formula  case  method  remark  surface reaction energy ΔE, each adsorbate in its own cell [eV]
SiH4* → SiH3* + H* on the Si-terminated Mo3Si(110) surface with 3.0 CO/nm² preadsorbed  1.35 nm² cell  optB88-vdW//rev-vdW-DF2  not checked against measurements  0.23
the reaction CH2OH* → HCHO* + H* on Al-terminated NiAl(100)  -  r²SCAN+rVV10//rev-vdW-DF2  not checked against measurements  -0.92
CHNH2* → CHNH* + H* over the clean Al-terminated D023-ZrAl3(110) surface  -  RPBE//rev-vdW-DF2  not checked against measurements  -0.43
formation of CH3CHI* and H* from CH3CH2I* on the Ir(111) slab with Cp preadsorbed at a surface density of 1.9 nm⁻²  1.61 nm² cell  r²SCAN+rVV10//rev-vdW-DF2  not checked against measurements; the layer has a lower arrangement that the search missed  -0.37